Computed values

Compound & Space group & Case & Functional & Remark & Result \\
\hline
SbInSeTe2 & R3m & sheet, 1 layer & LDA & - & cleaving energy 0.29 J m⁻² \\
hexagonal BaPdP (barium palladium phosphide) & P$\bar{6}$m2, hexagonal & (11$\bar{2}$0) face, 8.3 Å slab & optB88-vdW & - & N(E) within ~0.2 eV of E$_{F}$ 0.661 states/eV per atom \\
Zr$_{2}$TaS$_{6}$ (zirconium tantalum sulfide) & - & neutral point defect Ta$_{\mathrm{Zr}}$ in a sheet, periodic cell with 27 atoms & r2SCAN & doubtful: the cells may differ in a second way, such as a distortion that only some of them made, so their differences needn't come from the stated change & thickness d from the bottommost to the topmost atom 3.254 angstrom; largest atomic shift in the host crystal 0.326 angstrom \\
Ca3IrSn3 & C2/m & (110) surface, 8.4 Å film & r2SCAN & - & N(E) within ~0.2 eV of E$_{F}$ 0.375 states/eV per atom \\
γ-zirconium monohydride & - & (101) face, 10.8 Å slab & PET-MAD-S 1.6 (machine-learned potential) & - & surface formation energy 1.57 J m⁻² \\
tetragonal CsKPdH$_{4}$ (cesium potassium palladium hydride) & I$\bar{4}$m2, tetragonal & point defect Ba$_{\mathrm{Cs}}$, 1-in-4 replacement & r2SCAN & - & substitutional energy -0.73 eV \\
tetragonal intermetallic BaRhIrSn$_{2}$ & P4/nmm, tetragonal & (100) face, 6.9 Å slab & SevenNet-0 (machine-learned potential) & - & surface formation energy 0.72 J m⁻² \\
rhombohedral Y$_{3}$C (yttrium carbide) & R$\bar{3}$m, rhombohedral & (11$\bar{2}$0) face, 7.1 Å slab & HSE06 & - & N(E) within ~0.2 eV of E$_{F}$ 0.603 states/eV per atom \\